Simulation summary

- reaction RuCp2* → Ru(cyclo[CCHCHCHCH])(Cp)* + H* on Ru(10-15) precovered with 8.9 NH per nm², slab area 1.69 × 10⁻¹⁴ cm² per cell: harmonic transition-state theory on r2SCAN+rVV10//rev-vdW-DF2 (remark: the same calculation in rev-vdW-DF2 missed its lab check on clean surfaces' barriers; any barrier to entering the layer is left out; may be too fast, as any rise to the separated fragments isn't counted) log₁₀ of the reaction probability per gas-surface collision at 300 °C, without blocking by the layer -0.2
- CuI(g) + CH3CH(CH3)OH(g) → Cu(CH3CH(CH3)O)(g) + HI(g): ωB97X-D3(BJ) distance between the newly bonded Cu and O atoms in the first product 1.80 Å, MBO(Cu–O) for the new bond in the first product 0.83, Hirshfeld atomic charge of copper in product 1 0.41 e, distance between the newly bonded H and I atoms in the second product 1.61 Å, H–I Mayer bond order in the second product (new bond) 0.99
- diamond cubic silicon, complex of a substitutional Sb dopant and a substitutional Se dopant (Sb_{Si}–Se_{Si}), charge 0, spin 1/2, about C3v symmetry, nucleus: Si with 4 Si at 2.34 to 2.36 Å, 5.79 Å from the atom with the most spin, mean of 3 alike: DD-PBE0 on HSE06 geometries (remark: probably depends on the cell's size; the isotropic part lacks core polarization) ²⁹Si isotropic hyperfine coupling constant -20.1 MHz, anisotropic ²⁹Si hyperfine constant b (A∥ = a + 2b) -0.46 MHz
- a free-standing (001) film of 6 cation layers cut from polar orthorhombic (Pca21) ZrO2, polar axis c, 1×2 cell, with 2 × (OH⁻ added on the positive face and H⁺ added on the negative face), doped with 1 N for O and 1 F for O per 53 Å² cell, dopants in the outermost cation layer at the polarization's positive face: r2SCAN+rVV10 (remark: not checked against measurements; includes a lasting rearrangement of the host) solution energy of N taking up HF and NH3 and giving off H2O 0.168 eV per N
- bare θ-TaN(0001), ending in Ta, O atom (in C3H7O; bonded to C, and to 3 Ta of the surface) of reacted iPrOH (split into C3H7O (on Ta) and H (on Ta)), coverage 1.12 per nm²: PBEsol ΔSCF on r2SCAN+rVV10 geometries (remark: its lab check passed, but had no case like this; the surface is metastable, as it has a lower form; other products may be lower) O 1s core-level binding energy relative to EF (calibrated against one experimental peak) 532.72 eV
- Pca2₁ HfO2 with 12.5% Ce on the cation sites, (111)-oriented film at +2% epitaxial strain, biaxial, one Hf28Ce4O64 special quasirandom structure, uniform switching in which polar layers become spacers and vice versa: HSE06 on r2SCAN+rVV10 geometries (remark: not checked against measurements; may be too low, as this method's own top may lie elsewhere; another path to the same state is lower) energy barrier for polarization reversal 20.1 meV per formula unit
- Y-doped layered hexagonal AlN (33.3% of cation sites, layers held flat), pinned to the wurtzite polymorph's (0001) surface mesh, biaxial in-plane strain of -2%, cation disorder from a single Al32Y16N48 SQS: HSE06 on r2SCAN+rVV10 geometries (remark: not checked against measurements) energy relative to the wurtzite film 430.8 meV per formula unit
- bare β-Si3N4 (0001) surface, surface N atom (bonded to 2 Si, and to C of the adsorbate; 0.3 Å below the adsorbate-free surface's top heavy atom) beside intact adsorbed hexafluorobutadiene, adsorption density 0.67 nm⁻²: HSE06 ΔSCF on r2SCAN+rVV10 geometries (remark: its lab check passed, but had no case like this; the surface is metastable, as it has a lower form; at best metastable, as a reacted form is lower) binding energy Eb of the nitrogen 1s level with respect to the vacuum level of the surface without adsorbates (calibrated to one measured line) 404.51 eV, ΔBE(N 1s) vs. the substrate peak 1.85 eV
- the reaction SiH3CH3* → CH3* + SiH3* on Ru/Si-terminated CsCl-type RuSi(110) precovered with 8.2 CH3 per nm², 0.97 nm² cell: rev-vdW-DF2 (remark: this method missed its lab check on clean surfaces' barriers; the surface itself rearranges; the layer rearranges into a higher form than its reference, and a lower one may exist; the saddle has no imaginary mode on a rigid slab; the saddle is mainly another motion than the bond's breaking) forward activation barrier from the adsorbed reactant 2.20 eV, ETS − E(separately adsorbed products) 0.93 eV
- non-crystalline InGaZnO4 formed by cooling at 3 kelvin per picosecond, In atom (neighbours O at 2.03, 2.10, 2.10, 2.29 and 2.36 Å; nearest metal Zn at 3.08 Å; 2.25 Å from the defect) at an O vacancy (charge +2; the missing O was bonded to 1 In and 1 Ga; nearest metals In at 2.3 Å, Zn at 2.9 Å, Ga at 3.1 Å, In at 3.2 Å and In at 3.3 Å): r²SCAN (remark: not checked against measurements; a learned potential made the glass; includes a lasting rearrangement of the glass; without the cell's charged background, about 0.2 eV higher per unit of positive charge; with the core hole its sign may differ) In 1s binding energy shift in the initial-state approximation, relative to the In mean in the pristine film 0.77 eV, initial-state contribution to the In 1s binding energy shift, referenced to the same atom with no defect present 0.93 eV
- hydroxylated rutile SnO2(110), with 4.7 terminal OH and 4.7 bridging OH per nm², ordered monolayer of the silanetriol C10H7F17O3Si (O-H* + R-Si(OH)3 → O-Si(OH)2R* + H2O, R = 1H,1H,2H,2H-perfluorodecyl), grafting density 3.11 molecules/nm², 2 per simulation cell: rev-vdW-DF2 (remark: this kind of calculation missed its lab check; sensitive to the slab's thickness; such tilts were far too large; the silanes aren't cross-linked) average cant angle of the tails, measured from the surface normal 37.5 °
- gallium zinc oxide (amorphous, 1 Ga per 5 Zn), Zn atom (bonded to 4 O; 2.52 Å from the defect) at interstitial H (charge -1; as a hydroxyl; nearest metals Zn at 2.3 Å, Zn at 2.5 Å, Zn at 2.8 Å, Zn at 3.0 Å and Zn at 3.4 Å): HSE06 on r2SCAN geometries (remark: such values missed their lab check; a learned potential made the glass; metals trap two of the electrons, and in HSE06 such forms are almost never as stable as charge +1; includes a lasting rearrangement of the glass) ⁶⁷Zn C_Q -23.9 MHz
- 4H-SiC in P63mc, O on C's site next to Sc on Si's site, 4H polytype, charge -1, on the C site with 4 Si at 1.88 to 1.90 Å and the Si site with 4 C at 1.88 to 1.89 Å, atom: Sc with 1 O at 2.11 Å and 3 C at 2.12 to 2.28 Å, part of the defect: HSE06 ΔSCF on r2SCAN geometries (remark: such values missed their lab check, which had only other elements) Sc 2p XPS chemical shift vs. Sc on the Si site (q = -1) 0.04 eV
- a Si dangling bond (backed by two C and one N) with added SH near the interface of nitrided SiO2 on 4H-SiC(11-20), 0.7 Å into the 4H-SiC from interface 2: r²SCAN (remark: one site in one model; the site was built around H, so may be tight; a lower structure may be missing; not checked against measurements) passivation reaction energy (negative if exothermic) exchanging atoms with orthorhombic S8 and H2 molecules (Fermi level at mid-gap of 4H-SiC) -1.35 eV, passivation energy E_pass (H2S in, 1/2 H2 out, negative = exothermic) at midgap Fermi level of 4H-SiC -1.06 eV
- gas-phase reaction Mo(cyclo[CH2CHCHCHCHCHCH])(CO)2 + Si(CH3)(OSiH3)3 → Mo(cyclo[CH2CHCHCHCHCHCH])(Si(OSiH3)3)(CH3)(CO)2, second reactant: a molecular model of a methyl; surface modeled: a low-k organosilicate: PW6B95-D3(BJ)//ωB97X-D3(BJ) (remark: not checked against measurements; the path may end in a higher isomer of the product) heat of reaction ΔH at 298 K -24.9 kJ/mol
- amorphous In-Zn oxide (In:Zn = 1:3), O atom (bonded to 1 In and 3 Zn; 3.56 Å from the defect) at an O vacancy (charge +2; the missing O was bonded to 1 In and 3 Zn; nearest metals Zn at 2.1 Å, Zn at 2.1 Å, In at 2.5 Å, Zn at 2.8 Å and In at 3.3 Å): HSE06 on r2SCAN geometries (remark: such values missed their lab check; a learned potential made the glass) NQCC C_Q for ¹⁷O -1.49 MHz
- near-interface Ga dangling bond backed by three N, SiO2 on the polar faces of Al0.25Ga0.75N, 0.6 Å into the Al0.25Ga0.75N from interface 1, the metal face, (0001), of Al0.25Ga0.75N against SiO2, total charge 0, reaction: among the atoms of Ga-H + H′2, a step that breaks Ga-H and H-H and forms Ga-O and H-H: RPBE (remark: one path at one site in one model; a more direct path may be much lower; the H2 is bound to the site; not checked against measurements) Ea (forward) 0.54 eV
- α-alumina in R-3c, no. 167, Co substituting for Al (Co_{Al}), N↑ − N↓ equivalent to 3 μB at q = -1 and 2 μB at q = -2: DD-r2SCAN (remark: such values missed their lab check) vertical emission energy for radiative electron capture at charge state -1 0.90 eV, E_opt (vertical), electron photoionization to the conduction band from charge -2 3.23 eV, vertical optical emission energy, defect to valence band, charge -2 before capture 6.92 eV, Franck-Condon photoionization energy for hole release from charge -1 9.25 eV
- α-gallium nitride, complex of Ca substituting for Ga and P substituting for N (Ca_{Ga}–P_{N}), M_tot = 0 μ_B at q = +1, M_tot = 1 μ_B at q = 0, metastable state at q = 0: HISS (remark: a lower electronic state was found; such values missed their lab check) E_rel (q = +1, from the q = 0 geometry) 2.02 eV, E_rel (q = 0, from the q = +1 geometry) 2.53 eV
- dissociation step *CCCCC → *CCCC + *C on the (110) facet of CoAl terminated by both Al and Co: optB88-vdW//rev-vdW-DF2 (remark: not checked against measurements) reaction energy at infinite separation of the adsorbed species -0.29 eV
- wurtzite zinc oxide in P63mc, no. 186, complex of Cu substituting for Zn and Li substituting for Zn (Cu_{Zn}–Li_{Zn}), charge 0, spin 1, about Cs symmetry, nucleus: Zn with 4 O at 1.96 to 2.01 Å, 3.3 Å from the atom with the most spin, mean of 2 alike: PBEsol on HSE06 geometries (remark: the isotropic part lacks core polarization) ⁶⁷Zn Fermi contact parameter a -2.91 MHz, b(⁶⁷Zn) (hyperfine convention A∥ = a + 2b) -0.44 MHz
- amorphous 2:1:3 indium-gallium-zinc oxide, O atom (bonded to 2 Ga and 1 Zn; 3.17 Å from the defect) at an O vacancy (charge +2; the missing O was bonded to 2 Ga and 1 Zn; nearest metals Ga at 1.4 Å, Zn at 2.2 Å, Ga at 2.5 Å, Zn at 2.7 Å and Zn at 2.8 Å): r²SCAN (remark: not checked against measurements; a learned potential made the glass; includes a lasting rearrangement of the glass; without the cell's charged background, about 0.2 eV higher per unit of positive charge; with the core hole its sign may differ) O 1s binding energy shift in the initial-state approximation, relative to the O mean in the pristine film 0.21 eV, initial-state contribution to the O 1s binding energy shift, referenced to the same atom with no defect present -0.01 eV
- reaction Ir(cod)(Cp)* → Ir(Cp)* + cod* on Ir(211) precovered with 1.6 (Cp) per nm², 1.82 nm² cell, cod: 1,5-cyclooctadiene: r2SCAN+rVV10//rev-vdW-DF2 (remark: the same calculation in rev-vdW-DF2 missed its lab check on clean surfaces' barriers; an adsorbate's ring lies on the surface, and has nearly left its metal; the barrier may be far too high, as the path may not begin at the reactant's lowest pose; the path may rise further; only an estimate, as no saddle converged) forward activation barrier from the adsorbed reactant 2.90 eV
- a-HfO2, initially bare, with O swapped for 2 Cl at 0.8 nm⁻², recoil ejection of Cl from the surface, one trajectory with 7.342 eV imparted along the outward normal to Cl lying 0.44 Å below the uppermost atom and held to the surface by 2 Cl-Hf bonds, 1.19 nm² surface cell at 0 K: r2SCAN molecular dynamics (remark: the fragment may still share charge with the slab where its flight was stopped; a learned potential made the glass) sphere-integrated magnetic moment on the Cl after 74.79 fs 0.00 μB, sphere-integrated magnetic moment on the Cl after 89.89 fs 0.16 μB
- tetragonal P42/nmc Hf0.5Zr0.5O2 with Al substituting 6.25% of the cation sites and F substituting 3.12% of the anion sites, 0 GPa, Hf15Zr15Al2O62F2 quasirandom supercell, single configuration: r²SCAN (remark: the same calculation in r2SCAN+rVV10 missed its lab check; the tetragonal cell is distorted, and is tetragonal only on average) mean static k value at fixed strain 30.3, smallest eigenvalue of the static εr tensor at zero strain change 18.7, intermediate principal static dielectric constant at constant strain 34.7, ε_max^S (static, largest principal value) 37.5
- cubic yttrium oxide, complex of Ge substituting for Y and N substituting for O (Ge_{Y}–N_{O}), defect charge +1, C1 point symmetry: r²SCAN nitrogen–germanium bond distance in the defect center 1.865 Å, net μ_spin 1 μB
- aqueous half-reaction [VOF(OH)(H2O)3] + H⁺ + e⁻ ⇌ [VF(OH)2(H2O)3]: r2SCAN-D4/SMD//B3LYP-D4 with no outer waters (remark: the same calculation in ωB97M-V/SMD missed its lab check; the method's mean absolute error on like measurements is 0.26 V) standard reduction potential E° versus the standard hydrogen electrode 0.01 V
- SiH3CH3 on Mo3Si(110) with Si termination and an C precoverage of 11.1 per nm², slab area 1.35 × 10⁻¹⁴ cm² per cell: r2SCAN+rVV10//rev-vdW-DF2 (remark: the same calculation in rev-vdW-DF2 missed its lab check on clean surfaces; the surface itself rearranges; the layer rearranges into a lower form than its reference; an adsorbed state may be short-lived; it may split as it lands; the layer has a lower arrangement that the search missed; may include a further rebuilding of the surface; it binds differently on the clean surface) adsorption energy difference from the bare surface (positive if weaker) 1.10 eV
- Zn monomer on Au(111): r2SCAN+rVV10 energy change on exchange with a top-layer atom -0.023 eV
- gas-phase oxidative addition Ru(PhEt) + PH3 → RuH(PhEt)(PH2), PhEt: ethylbenzene: PBE0-D3(BJ)//ωB97X-D3(BJ) (ωB97X-V for some structures) (remark: the same calculation in ωB97M-V missed its lab check on activation energies) activation enthalpy at 298 K relative to the separated reactants on the singlet surface -121.9 kJ/mol
- α-cristobalite SiO2(101) surface with 4.9 single silanol groups per nm², band of the Hf-Cl stretch of Cl bonded to Hf (one mode per cell) at the reacting site after the step Zr-O-H* + HfCl4 → Zr-O-HfCl3* + HCl (earlier: ZrCl4 binds at O-H and loses Cl as HCl, then H2O replaces the grafted group's Cl with OH, releasing HCl (three times)), computational cell 1.6 nm² in area: r2SCAN+rVV10 (remark: the product may have lower forms) d_avg of the bonds involved in the stretching mode 2.391 Å, longitudinal Cartesian force constant between the bonded atoms 10.1 eV/Å²
- Si-N cleavage reaction in silicon nitride wet etching by aqueous HF2⁻ (model cluster Si(OH)3-NHSi(NH2)3), extra explicit waters: 3, etchant: 1 M, mechanism: associative: ωB97M-V/SMD//B3LYP-D4 (remark: this method missed its lab check; the change with temperature is unreliable; ωB97M-V's Si-N barriers are far below those from measured etch rates) Gibbs free energy of activation ΔG‡ at 80 °C for the greatest climb from the reactants or any previously reached minimum 64.4 kJ/mol, per-bond log10 TST rate (rate in s⁻¹) for 1 M etchant at T = 80 °C 3.3